At the DFT (PBEsol) level, KH2PO3S (Cm, monoclinic) shows a shortest K–neighbor distance in the first coordination shell of 2.829 Å and a largest K–ligand distance in the first coordination shell of 3.024 Å.
According to DFT (PBEsol), K2ClBr (C2/m, monoclinic) has a shortest K–neighbor distance in the first coordination shell of 3.140 Å and a largest K–ligand distance in the first coordination shell of 3.258 Å.
According to DFT (PBEsol), monoclinic KO3Cl has a shortest K–neighbor distance in the first coordination shell of 2.790 Å and a largest K–ligand distance in the first coordination shell of 3.132 Å.